DFT results

[SevenNet-l3i5 (machine-learned potential)] Ti4LiNaO8 (F-43m): formation energy from the elements = -2.80 eV per atom
[DFT-PBEsol] fluorite-type In2Au: formation energy from the elements = -0.25 eV per atom; vs experiment: formation enthalpy -18 kcal/mol, or -0.26 eV/atom (298.15 K)
[PET-MAD-S 1.6 (machine-learned potential)] Ta2Zr (I4/mmm): formation energy from the elements = 0.08 eV per atom
[DFT-PBE] Ga2PAs (P3m1) (remark: doubtful: it includes the strain energy of another functional's geometry): formation energy from the elements = -0.34 eV per atom
[DFT-r2SCAN] BiAlO3 (R-3): formation energy from the elements = -2.27 eV per atom
[WC] antiperovskite PbSr3O: formation energy from the elements = -1.67 eV per atom
[DFT-r2SCAN] GaIn5Te6, freestanding sheet: formation energy from the elements = -0.45 eV per atom
[PET-OMat-S (machine-learned potential)] MgMn6Sn6 (P6/mmm): formation energy from the elements = -0.03 eV per atom